DFT results

formula, space group, case, method, remark, result
α-quartz silicon dioxide, P3221, "H at an interstitial site complexed with Al substituting for Si (H_i–Al_Si), charge -1, spin 1/2, about C1 symmetry, nucleus: O with 2 Si at 1.60 to 1.63 Å, 2.41 Å from the atom with the most spin", r2SCAN on HSE06 geometries, this charge is never the stable one; in a test radical the isotropic part was over 25% off the all-electron value, ¹⁷O isotropic hyperfine coupling constant -15.7 MHz; anisotropic ¹⁷O hyperfine coupling constant b (A∥ = a + 2b) -4.39 MHz
rutile TiO2–HfO2 with (100) superlattice ordering, -, "2 and 1 cation planes in turn, stress-free, space group Pnn2, the ideal rutile cell's axes, single domain at 0 K and fixed strain", PBEsol, "the same calculation in r2SCAN+rVV10 missed its lab check; the rutile cell can't hold a distortion that may lower it; the cell is polar, so this may be a frozen ferroelectric's response; undoped rutile TiO2 comes out much too soft", finite-field dielectric constant along the stacking direction between ±1 MV/cm 50.4; out-of-plane polarisation induced by a field of 1 MV/cm 4.37 μC/cm2; energy storage density at 1 MV/cm perpendicular to the layers 2.17 J/cm³